Simulation summary

Crystal	Symmetry	System	Functional	Result
Ti<sub>2</sub>TeSe<sub>6</sub>	-	two-dimensional (2D) nanosheet	PBEsol	ionization energy 5.4 eV
RbKMg<sub>2</sub>H<sub>6</sub>	No. 123	neutral H-site vacancy (site 2 of 3), 40-atom cell	evGW0@r²SCAN	computed largest eigenvalue gap in the neighborhood of the Fermi level 2.390 eV; computed energy separation between the highest filled and lowest empty states 2.212 eV
MnTe2	P-3m1	sheet, 1 layer	rVV10	magnetization M 0.9 μB per atom
SrRh<sub>2</sub>SiGe	No. 129	-	PET-OMat-S (machine-learned potential)	Hill shear modulus 43.56 GPa; Young's modulus E in the Hill approximation 115.5 GPa; single-crystal elastic constant C11 163.6 GPa; single-crystal elastic constant C12 79.65 GPa; single-crystal elastic constant C13 87.85 GPa; single-crystal elastic constant C33 153.2 GPa